Relaxed structures from a DFT study of interstitial H near the interface of HfO2 on GaN(0001)

They can include metastable forms and reference structures, such as a clean host or a free molecule. Learned potentials proposed many of the starting structures, and made any amorphous part.

A periodic cell (Ga75H5Hf36N75O73, net moment 1 μB), relaxed in HSE06:
264
Lattice="11.4785 0 0 -0.4415 11.47 0 0.3635 -0.1144 23.3649" pbc="T T T"
N 6.73 0.427 0.121
N 8.912 2.598 0.074
N 5.777 3.392 0.086
N 4.888 6.401 0.146
N 10.259 7.881 0.103
N 0.995 10.269 0.121
N 0.585 1.632 0.158
N 2.564 3.989 0.163
N 10.939 4.734 0.177
N 1.841 7.047 0.155
N 7.004 8.641 0.214
N 4.163 9.349 0.218
N 3.656 0.996 0.337
N 8.003 5.649 0.281
N 9.335 10.942 0.338
Ga 4.365 4.583 0.737
Ga 0.564 8.441 0.712
Ga 8.826 9.088 0.724
Ga 8.487 0.849 0.819
Ga 10.698 2.921 0.799
Ga 7.546 3.799 0.788
Ga 1.247 5.287 0.8
Ga 9.821 6.127 0.846
Ga 5.844 10.084 0.849
Ga 2.796 10.608 0.757
Ga 5.386 1.633 0.867
Ga 2.251 2.22 0.919
Ga 3.539 7.612 0.912
Ga 6.633 6.87 0.962
Ga -0.327 11.412 0.971
N 4.447 4.577 2.733
N 0.516 8.397 2.717
N 8.887 9.138 2.728
N 8.473 0.763 2.775
N 5.377 1.542 2.801
N 2.272 2.255 2.847
N 10.674 3.001 2.783
N 7.575 3.817 2.763
N 1.353 5.322 2.771
N 9.774 6.107 2.795
N 3.579 7.622 2.835
N 5.828 9.974 2.802
N 2.737 10.671 2.755
N 6.667 6.858 2.862
N -0.368 11.425 2.872
Ga 6.711 0.272 3.429
Ga 3.613 0.977 3.414
Ga 8.904 2.539 3.417
Ga 5.797 3.334 3.398
Ga 2.695 4.063 3.405
Ga 11.083 4.799 3.409
Ga 8.02 5.588 3.44
Ga 4.89 6.335 3.438
Ga 1.795 7.105 3.408
Ga 10.229 7.898 3.389
Ga 7.136 8.667 3.416
Ga 4.059 9.419 3.408
Ga 0.986 10.146 3.418
Ga 9.32 10.912 3.411
Ga 0.503 1.752 3.465
N 6.707 0.23 5.372
N 3.61 0.98 5.364
N 0.504 1.755 5.406
N 8.905 2.521 5.381
N 5.81 3.3 5.354
N 2.712 4.055 5.369
N 11.097 4.808 5.376
N 8.018 5.583 5.39
N 4.916 6.342 5.384
N 1.819 7.102 5.372
N 10.223 7.877 5.359
N 7.138 8.639 5.372
N 4.053 9.395 5.367
N 0.961 10.151 5.376
N 9.335 10.916 5.366
Ga 8.47 0.727 6.006
Ga 5.379 1.502 5.972
Ga 2.285 2.259 5.986
Ga 10.667 3.035 6.033
Ga 7.577 3.795 6.001
Ga 4.481 4.56 5.998
Ga 1.382 5.321 6.01
Ga 9.788 6.095 6.011
Ga 6.684 6.86 6.011
Ga 3.588 7.616 6.002
Ga 0.501 8.373 6.016
Ga 8.899 9.139 6.02
Ga 5.815 9.91 6
Ga 2.729 10.664 5.996
Ga 11.104 11.427 5.992
N 11.548 -0.036 7.945
N 5.394 1.475 7.911
N 2.294 2.248 7.935
N 4.497 4.549 7.943
N 2.727 10.656 7.943
N 8.477 0.705 7.96
N 10.681 3.033 8.006
N 7.586 3.78 7.954
N 1.391 5.312 7.979
N 9.787 6.084 7.976
N 6.683 6.851 7.971
N 3.59 7.602 7.965
N 0.496 8.363 7.976
N 8.901 9.134 7.978
N 5.813 9.89 7.95
Ga 3.635 0.975 8.541
Ga 5.809 3.25 8.547
Ga 6.701 0.197 8.575
Ga 0.541 1.731 8.585
Ga 8.901 2.487 8.569
Ga 2.737 4.029 8.555
Ga 11.107 4.833 8.642
Ga 8.013 5.576 8.582
Ga 4.915 6.33 8.604
Ga 1.829 7.099 8.608
Ga 10.206 7.862 8.644
Ga 7.136 8.635 8.629
Ga 4.052 9.385 8.588
Ga 0.951 10.162 8.558
Ga 9.364 10.906 8.623
N 6.716 0.169 10.519
N 3.67 0.967 10.469
N 8.904 2.461 10.535
N 5.815 3.212 10.479
N 2.774 4.005 10.494
N 7.995 5.558 10.531
N 4.039 9.382 10.543
N 0.946 10.168 10.492
N 0.573 1.739 10.559
N 4.891 6.317 10.573
N 1.811 7.089 10.589
N 10.199 7.855 10.605
N 7.128 8.635 10.582
N 9.391 10.905 10.584
N 11.121 4.839 10.656
Ga 7.557 3.756 11.035
Ga 8.462 0.647 11.133
Ga 2.385 2.225 11.103
Ga 10.681 3.009 11.052
Ga 0.482 8.419 11.119
Ga 2.715 10.679 11.082
Ga 11.587 -0.05 11.233
Ga 5.42 1.442 11.19
Ga 4.533 4.492 11.153
Ga 1.489 5.255 11.156
Ga 6.682 6.852 11.154
Ga 3.578 7.623 11.19
Ga 5.786 9.9 11.231
Ga 9.713 6.097 11.304
Ga 8.888 9.134 11.329
O 10.593 2.787 12.903
O 7.509 3.639 12.896
H 8.853 9.241 12.886
O 2.508 10.951 12.873
O 8.341 0.594 13.046
O 5.45 1.123 13.004
O 2.531 2.257 12.986
O 4.808 4.168 12.979
O 2.112 5.264 12.961
O 6.441 6.811 12.998
O 0.649 8.598 12.988
O 0.334 0.058 13.102
O 9.258 6.232 13.078
O 3.418 7.833 13.072
O 5.679 9.86 13.092
Hf 0.712 1.929 13.913
Hf 8.813 2.442 13.882
Hf 1.56 7.029 13.917
Hf 6.476 5.032 14.114
Hf 3.918 0.751 14.158
Hf 5.156 7.98 14.179
Hf 1.184 10.172 14.332
Hf 3.392 4.36 14.413
Hf 6.808 11.081 14.502
O 4.744 5.994 14.632
O 11.435 5.979 14.673
O 8.885 4.101 15.024
Hf 9.415 6.185 15.014
O 6.78 9.03 15.027
O 1.484 3.446 15.052
O 1.799 0.819 15.187
O 3.005 10.468 15.215
O 10.424 1.849 15.332
O 7.665 1.692 15.431
O 3.989 2.436 15.42
O 2.437 5.95 15.447
O 1.381 8.298 15.486
O 5.576 0.253 15.586
O 7.407 6.245 15.618
O 5.934 4.044 15.814
O 11.239 10.158 15.753
O 8.467 10.771 15.907
O 4.227 8.33 16.004
Hf 0.722 4.911 16.281
O 9.644 7.924 16.253
Hf 10.791 0.247 16.675
Hf 6.019 2.136 16.715
Hf 7.886 9.001 16.661
O 10.011 5.224 16.811
Hf 2.546 2.115 16.948
Hf 9.381 3.151 16.866
Hf 4.142 10.258 16.907
Hf 2.971 7.139 17.125
O 2.495 4.213 17.197
Hf -0.006 8.608 17.163
O 6.14 9.981 17.312
Hf 6.594 5.368 17.412
O 4.584 5.843 17.388
O 11.405 3.496 17.457
O 0.683 6.553 17.501
O 0.889 1.173 17.63
O 7.533 3.44 17.562
O 3.549 0.465 17.667
O 1.988 8.92 17.9
O 9.8 1.471 18.011
O 6.644 7.495 17.975
H 5.747 7.873 17.998
O 10.591 10.235 18.133
O 4.343 2.692 18.155
O 6.231 0.94 18.374
O 8.381 6.004 18.619
O 8.205 9.514 18.707
Hf 3.72 4.585 18.825
Hf 10.362 5.782 18.759
O 4.353 10.263 19.027
O 10.554 7.767 19.105
Hf 11.522 2.346 19.185
O 2.872 6.515 19.167
Hf 6.437 10.603 19.247
O 5.801 4.76 19.258
O 1.938 3.17 19.425
Hf 4.39 0.93 19.628
O 10.135 3.897 19.553
Hf 2.926 8.902 19.706
Hf 7.899 7.587 19.841
Hf 9.696 10.484 19.934
O 11.478 0.565 20.23
O 8.446 0.178 20.444
O 6.417 8.898 20.448
O 2.39 10.686 20.434
O 5.598 2.438 20.744
O 5.853 0.049 20.857
O 1.391 7.957 20.854
O 3.794 4.649 20.977
O 9.897 6.037 20.96
O 9.063 8.747 21.016
O 4.036 7.887 21.094
O 2.895 1.535 21.167
Hf 6.11 4.337 21.162
O 1.132 5.193 21.176
O 6.856 6.437 21.195
O 11.525 2.813 21.293
O 7.966 3.483 21.255
Hf 10.893 7.852 21.307
O 11.154 9.892 21.263
Hf 2.61 6.419 21.407
Hf 2.013 3.356 21.52
Hf 1.457 -0.044 21.588
Hf 7.192 1.368 21.552
Hf 9.997 4.048 21.624
Hf 5.746 8.014 22.11
H 3.986 0.997 22.687
H 8.237 5.767 22.658
H 9.784 10.834 22.692

A periodic cell (Ga75H5Hf36N75O73, charge -1), relaxed in HSE06:
264
Lattice="11.4785 0 0 -0.4415 11.47 0 0.3635 -0.1144 23.3649" pbc="T T T"
N 6.741 0.416 0.134
N 8.939 2.58 0.092
N 5.798 3.356 0.096
N 4.907 6.374 0.126
N 1.845 7.028 0.14
N 10.256 7.869 0.111
N 0.991 10.246 0.15
N 0.588 1.592 0.215
N 2.586 3.957 0.158
N 10.962 4.711 0.207
N 7.005 8.631 0.213
N 4.171 9.336 0.216
N 3.664 0.971 0.345
N 8.013 5.636 0.292
N 9.339 10.923 0.364
Ga 4.386 4.558 0.72
Ga 0.567 8.421 0.707
Ga 8.823 9.073 0.731
Ga 8.495 0.832 0.827
Ga 10.725 2.894 0.83
Ga 7.561 3.784 0.788
Ga 1.27 5.264 0.788
Ga 9.834 6.113 0.847
Ga 5.846 10.07 0.843
Ga 2.798 10.584 0.753
Ga 5.393 1.607 0.877
Ga 2.26 2.195 0.925
Ga 6.634 6.859 0.947
Ga 3.556 7.593 0.879
Ga -0.324 11.378 1.004
N 4.457 4.564 2.726
N 0.521 8.382 2.719
N 8.889 9.126 2.737
N 8.478 0.754 2.787
N 5.381 1.53 2.812
N 10.682 2.989 2.805
N 7.585 3.806 2.767
N 1.366 5.309 2.766
N 9.782 6.097 2.799
N 3.586 7.609 2.816
N 5.833 9.964 2.803
N 2.742 10.659 2.76
N 2.28 2.244 2.855
N 6.673 6.848 2.855
N -0.366 11.408 2.903
Ga 6.716 0.261 3.432
Ga 3.618 0.964 3.418
Ga 8.909 2.529 3.425
Ga 5.804 3.325 3.395
Ga 2.706 4.053 3.401
Ga 11.094 4.792 3.407
Ga 8.025 5.58 3.434
Ga 4.895 6.325 3.426
Ga 1.806 7.094 3.396
Ga 10.234 7.888 3.389
Ga 7.137 8.656 3.413
Ga 4.065 9.405 3.399
Ga 0.994 10.129 3.422
Ga 9.32 10.9 3.422
Ga 0.513 1.739 3.473
N 6.71 0.228 5.376
N 3.613 0.977 5.368
N 0.509 1.752 5.414
N 8.908 2.519 5.387
N 5.813 3.298 5.354
N 2.717 4.053 5.366
N 11.102 4.807 5.375
N 8.021 5.582 5.387
N 4.919 6.34 5.376
N 1.824 7.1 5.364
N 10.227 7.876 5.36
N 7.14 8.636 5.372
N 4.056 9.392 5.362
N 0.966 10.147 5.381
N 9.335 10.914 5.376
Ga 8.472 0.726 6.012
Ga 5.382 1.501 5.973
Ga 2.289 2.258 5.987
Ga 10.67 3.035 6.033
Ga 7.579 3.795 6
Ga 4.484 4.56 5.993
Ga 1.387 5.32 6.004
Ga 9.791 6.094 6.007
Ga 6.686 6.858 6.005
Ga 3.591 7.615 5.996
Ga 0.506 8.37 6.014
Ga 8.901 9.137 6.021
Ga 5.817 9.908 5.998
Ga 2.734 10.662 5.996
Ga 11.107 11.423 5.994
N 11.548 -0.03 7.945
N 5.393 1.483 7.912
N 2.295 2.256 7.934
N 4.497 4.555 7.937
N 5.812 9.898 7.948
N 2.728 10.666 7.942
N 8.476 0.711 7.964
N 10.68 3.039 8.004
N 7.586 3.787 7.952
N 1.391 5.32 7.971
N 9.787 6.091 7.971
N 6.683 6.859 7.965
N 3.59 7.61 7.958
N 0.498 8.372 7.972
N 8.901 9.142 7.976
Ga 3.634 0.985 8.546
Ga 5.809 3.258 8.547
Ga 6.699 0.205 8.579
Ga 0.541 1.738 8.584
Ga 8.9 2.495 8.572
Ga 2.736 4.038 8.552
Ga 11.108 4.839 8.637
Ga 8.013 5.584 8.577
Ga 4.914 6.338 8.597
Ga 1.828 7.107 8.602
Ga 10.208 7.871 8.638
Ga 7.136 8.644 8.625
Ga 4.051 9.395 8.586
Ga 0.953 10.171 8.561
Ga 9.364 10.914 8.627
N 6.711 0.187 10.519
N 3.663 0.989 10.473
N 8.9 2.475 10.535
N 5.814 3.229 10.476
N 2.767 4.026 10.487
N 7.994 5.573 10.521
N 4.034 9.4 10.536
N 0.947 10.19 10.492
N 0.569 1.753 10.55
N 11.118 4.851 10.644
N 4.887 6.332 10.56
N 1.805 7.106 10.577
N 10.2 7.873 10.592
N 7.127 8.651 10.573
N 9.389 10.92 10.586
Ga 10.68 3.021 11.05
Ga 7.554 3.774 11.037
Ga 8.458 0.66 11.143
Ga 2.375 2.248 11.113
Ga 4.526 4.507 11.145
Ga 6.679 6.868 11.144
Ga 0.481 8.44 11.116
Ga 2.715 10.7 11.094
Ga 11.587 -0.029 11.24
Ga 5.413 1.462 11.198
Ga 1.481 5.274 11.153
Ga 3.572 7.638 11.178
Ga 5.782 9.916 11.229
Ga 9.715 6.114 11.29
Ga 8.888 9.146 11.326
O 10.594 2.802 12.895
O 7.506 3.673 12.896
H 8.855 9.247 12.881
O 2.509 10.993 12.879
O 8.336 0.615 13.047
O 5.434 1.164 13.006
O 2.494 2.334 12.986
O 4.78 4.183 12.965
O 2.079 5.297 12.958
O 6.427 6.84 12.977
O 3.399 7.86 13.048
O 0.641 8.636 12.977
O 0.329 0.094 13.105
O 9.278 6.271 13.054
O 5.66 9.886 13.079
Hf 0.7 1.961 13.945
Hf 8.811 2.471 13.878
Hf 1.552 7.074 13.918
Hf 6.442 5.06 14.106
Hf 3.919 0.779 14.194
Hf 5.143 8.02 14.152
Hf 1.18 10.217 14.341
Hf 3.359 4.385 14.397
Hf 6.804 11.12 14.534
O 4.712 6.018 14.599
O 11.434 6.02 14.681
O 8.944 4.126 15.009
Hf 9.411 6.236 14.996
O 6.75 9.069 15.017
O 1.445 3.482 15.094
O 1.857 0.863 15.158
O 3 10.491 15.228
O 10.418 1.87 15.343
O 7.653 1.726 15.407
O 3.979 2.499 15.408
O 2.426 5.994 15.451
O 7.407 6.275 15.547
O 1.338 8.349 15.468
O 5.557 0.289 15.6
O 5.949 4.092 15.805
O 11.243 10.236 15.765
O 4.181 8.364 15.93
O 8.422 10.816 15.919
O 9.631 7.991 16.201
Hf 0.715 4.989 16.308
Hf 10.653 0.234 16.688
Hf 6.023 2.199 16.703
Hf 7.789 8.936 16.689
O 9.95 5.314 16.826
Hf 9.383 3.209 16.86
Hf 4.108 10.249 16.942
Hf 2.532 2.155 16.951
Hf 3.009 7.176 17.125
Hf -0.038 8.635 17.141
O 2.488 4.263 17.206
O 6.087 10.018 17.324
Hf 6.64 5.471 17.427
O 4.608 5.886 17.375
O 0.828 1.265 17.544
O 7.544 3.481 17.531
O 0.69 6.623 17.508
O 11.353 3.666 17.582
O 3.541 0.528 17.658
O 6.944 7.492 17.88
O 1.979 8.963 17.887
O 9.784 1.529 18.022
O 4.395 2.753 18.119
H 4.192 8.326 18.24
O 10.594 10.242 18.156
O 6.262 1.002 18.372
O 8.193 9.623 18.691
Hf 3.755 4.63 18.803
Hf 10.35 5.681 18.823
O 8.385 5.786 18.826
O 10.37 7.699 19.101
O 4.297 10.402 19.075
Hf 11.54 2.332 19.192
O 5.815 4.814 19.243
O 2.856 6.507 19.162
Hf 6.416 10.642 19.25
O 2.01 3.079 19.38
Hf 4.451 1.047 19.588
O 10.145 3.811 19.665
Hf 7.918 7.606 19.707
Hf 2.928 8.919 19.697
Hf 9.663 10.506 19.956
O 11.484 0.551 20.203
O 6.404 8.919 20.405
O 8.449 0.223 20.475
O 2.289 10.561 20.537
O 5.63 2.508 20.715
O 1.33 7.916 20.798
O 5.861 0.121 20.865
O 3.821 4.667 20.958
O 9.024 8.761 21.001
Hf 6.164 4.406 21.136
O 1.174 5.12 21.145
O 10.016 5.972 21.061
O 4.018 7.892 21.105
O 2.948 1.483 21.17
O 6.881 6.477 21.162
O 11.631 2.759 21.33
O 7.986 3.512 21.304
Hf 10.836 7.862 21.305
O 11.098 9.913 21.325
Hf 2.581 6.421 21.371
Hf 2.107 3.329 21.48
Hf 1.423 -0.042 21.614
Hf 7.199 1.419 21.575
Hf 10.067 3.998 21.686
Hf 5.779 8.016 22.05
H 3.994 0.964 22.693
H 8.279 5.742 22.663
H 9.807 10.803 22.719

A periodic cell (Ga75H4Hf36N75O73), relaxed in r2SCAN:
263
Lattice="11.4785 0 0 -0.4415 11.47 0 0.3635 -0.1144 23.3649" pbc="T T T"
N 8.92 2.611 0.048
N 6.718 0.427 0.078
N 0.568 1.613 0.146
N 5.776 3.408 0.066
N 2.561 4 0.131
N 10.946 4.739 0.14
N 4.881 6.4 0.119
N 10.254 7.882 0.088
N 0.987 10.27 0.114
N 1.843 7.053 0.17
N 7.002 8.645 0.207
N 4.162 9.358 0.21
N 3.651 1 0.32
N 8.001 5.654 0.264
N 9.326 10.94 0.312
Ga 4.364 4.588 0.728
Ga 0.553 8.446 0.712
Ga 8.82 9.088 0.713
Ga 8.479 0.857 0.785
Ga 5.385 1.644 0.843
Ga 10.702 2.925 0.785
Ga 7.546 3.802 0.776
Ga 1.241 5.285 0.799
Ga 9.821 6.123 0.83
Ga 5.839 10.088 0.844
Ga 2.792 10.61 0.752
Ga 2.235 2.223 0.89
Ga 6.626 6.87 0.95
Ga 3.555 7.625 0.911
Ga -0.343 11.409 0.973
N 8.461 0.765 2.75
N 4.436 4.578 2.723
N 0.505 8.398 2.713
N 8.877 9.139 2.718
N 2.725 10.674 2.748
N 5.368 1.544 2.781
N 2.26 2.258 2.824
N 10.666 3.003 2.77
N 7.567 3.818 2.75
N 1.343 5.321 2.764
N 9.766 6.106 2.783
N 3.573 7.625 2.833
N 5.82 9.977 2.797
N 6.657 6.858 2.851
N -0.383 11.423 2.871
Ga 6.701 0.278 3.424
Ga 3.602 0.982 3.406
Ga 8.895 2.538 3.41
Ga 5.788 3.334 3.394
Ga 2.685 4.061 3.403
Ga 11.072 4.8 3.411
Ga 8.01 5.588 3.436
Ga 4.882 6.334 3.439
Ga 1.787 7.106 3.407
Ga 10.216 7.898 3.388
Ga 7.127 8.668 3.415
Ga 4.05 9.424 3.409
Ga 0.975 10.146 3.421
Ga 9.303 10.913 3.409
Ga 0.493 1.754 3.46
N 6.692 0.233 5.369
N 3.595 0.981 5.36
N 0.488 1.753 5.402
N 8.889 2.52 5.375
N 5.793 3.3 5.351
N 2.695 4.052 5.363
N 11.082 4.807 5.377
N 8.001 5.582 5.388
N 4.903 6.341 5.383
N 1.804 7.1 5.372
N 10.206 7.877 5.358
N 7.124 8.637 5.373
N 4.039 9.396 5.365
N 0.945 10.151 5.377
N 9.317 10.915 5.365
Ga 8.455 0.727 6.014
Ga 5.363 1.504 5.981
Ga 2.267 2.258 5.992
Ga 10.649 3.033 6.039
Ga 7.56 3.793 6.007
Ga 4.461 4.559 6
Ga 1.368 5.317 6.02
Ga 9.771 6.095 6.016
Ga 6.667 6.859 6.022
Ga 3.575 7.616 6.006
Ga 0.484 8.372 6.022
Ga 8.884 9.139 6.031
Ga 5.801 9.911 6.003
Ga 2.713 10.663 6
Ga 11.085 11.426 6.001
N 5.373 1.477 7.924
N 2.268 2.242 7.94
N 4.467 4.548 7.943
N 2.706 10.646 7.947
N 11.525 -0.04 7.956
N 8.46 0.701 7.968
N 10.656 3.028 8.012
N 7.563 3.776 7.963
N 1.373 5.305 7.989
N 9.765 6.082 7.979
N 6.659 6.851 7.985
N 3.575 7.601 7.965
N 0.471 8.362 7.98
N 8.882 9.134 7.992
N 5.795 9.891 7.952
Ga 3.608 0.966 8.544
Ga 6.685 0.193 8.587
Ga 0.515 1.728 8.602
Ga 8.877 2.481 8.588
Ga 5.777 3.263 8.562
Ga 2.718 4.018 8.583
Ga 7.994 5.574 8.592
Ga 4.887 6.321 8.623
Ga 1.812 7.1 8.61
Ga 7.114 8.64 8.646
Ga 4.039 9.381 8.601
Ga 0.929 10.158 8.575
Ga 11.083 4.829 8.653
Ga 10.183 7.857 8.66
Ga 9.343 10.906 8.653
N 6.697 0.169 10.533
N 3.636 0.945 10.47
N 5.768 3.245 10.494
N 2.744 3.976 10.525
N 7.972 5.557 10.542
N 0.921 10.164 10.514
N 0.536 1.73 10.578
N 8.872 2.45 10.558
N 4.858 6.303 10.593
N 1.793 7.097 10.573
N 10.17 7.843 10.626
N 7.105 8.646 10.6
N 4.034 9.374 10.554
N 9.367 10.903 10.623
N 11.083 4.834 10.661
Ga 7.523 3.753 11.04
Ga 5.392 1.46 11.137
Ga 2.349 2.193 11.131
Ga 10.651 3.006 11.075
Ga 6.651 6.855 11.138
Ga 0.46 8.405 11.125
Ga 2.7 10.654 11.097
Ga 8.431 0.638 11.19
Ga 1.455 5.256 11.162
Ga 3.557 7.618 11.209
Ga 11.569 -0.053 11.276
Ga 4.474 4.496 11.253
Ga 9.683 6.086 11.332
Ga 5.765 9.912 11.287
Ga 8.866 9.126 11.363
O 5.433 1.254 12.948
O 10.556 2.786 12.933
O 7.486 3.633 12.896
O 2.075 5.314 12.902
H 8.854 9.209 12.914
O 2.577 10.813 12.915
O 2.495 2.008 13.01
O 6.437 6.833 12.983
O 0.625 8.559 13.003
O 0.368 0.047 13.149
O 8.311 0.572 13.122
O 4.768 4.229 13.09
O 9.216 6.173 13.125
O 3.43 7.847 13.095
O 5.664 9.902 13.15
Hf 8.777 2.425 13.913
Hf 1.596 6.975 13.869
Hf 0.671 1.98 13.979
Hf 3.952 0.782 14.054
Hf 6.567 5.089 14.1
Hf 5.189 8.04 14.188
Hf 1.151 10.115 14.325
O 11.462 5.938 14.701
O 4.857 6.12 14.736
Hf 6.949 11.042 14.71
Hf 3.671 4.371 14.801
O 1.59 3.539 14.902
O 8.773 4.101 15.049
O 6.881 8.941 15.002
Hf 9.479 6.084 15.052
O 10.337 1.878 15.342
O 2.836 10.675 15.336
O 2.482 5.98 15.443
O 5.567 0.322 15.516
O 1.329 0.903 15.528
O 3.885 2.299 15.538
O 1.452 8.267 15.508
O 7.705 1.686 15.557
O 7.461 6.225 15.647
O 5.716 4.028 15.693
O 11.208 10.032 15.743
O 8.603 10.707 15.895
O 4.236 8.472 16.064
Hf 0.787 4.835 16.269
O 9.693 7.789 16.332
Hf 11.036 0.259 16.658
Hf 5.939 2.167 16.718
Hf 7.913 8.882 16.683
Hf 4.176 10.417 16.849
Hf 9.318 3.03 16.899
O 10.143 4.993 16.855
Hf 2.965 7.194 17.021
Hf 2.419 2.116 17.121
O 2.661 4.24 17.08
O 6.264 10.183 17.108
Hf 0.007 8.558 17.176
O 0.262 3.18 17.291
O 4.618 5.914 17.339
Hf 6.625 5.534 17.445
O 7.448 3.484 17.487
O 0.715 6.491 17.505
O 3.567 0.482 17.806
O 6.853 7.554 17.94
O 2.028 8.897 17.91
O 1.008 0.916 18.008
O 9.877 1.411 18.021
O 4.386 2.757 18.197
O 10.658 10.196 18.151
O 6.156 0.91 18.356
O 8.422 5.877 18.698
O 8.224 9.563 18.685
Hf 3.778 4.683 18.8
Hf 10.379 5.757 18.773
O 4.453 9.832 18.836
O 2.995 6.662 19.086
O 10.556 7.738 19.114
Hf 6.418 10.554 19.139
Hf 11.551 2.282 19.213
O 2.018 3.169 19.333
O 5.815 4.826 19.259
O 10.164 3.822 19.437
Hf 4.378 1.069 19.672
Hf 2.87 8.949 19.744
Hf 7.897 7.611 19.751
Hf 9.704 10.491 19.912
O 8.398 0.174 20.401
O 11.358 0.616 20.412
O 6.47 8.941 20.47
O 2.458 10.734 20.457
O 5.58 2.471 20.739
O 5.779 0.024 20.761
O 1.411 7.963 20.899
O 3.845 4.704 20.963
O 1.231 5.256 21.033
O 9.98 5.964 20.972
O 9.085 8.757 20.988
O 4.047 7.938 21.088
O 2.87 1.575 21.175
O 7.967 3.46 21.203
Hf 6.14 4.385 21.168
O 6.88 6.453 21.17
O 11.223 9.871 21.193
O 11.599 2.901 21.269
Hf 10.893 7.843 21.294
Hf 7.156 1.321 21.493
Hf 2.073 3.433 21.465
Hf 2.669 6.471 21.474
Hf 1.447 -0.033 21.618
Hf 9.984 4.007 21.591
Hf 5.783 8.036 22.079
H 8.251 5.777 22.639
H 3.985 0.989 22.668
H 9.777 10.844 22.663
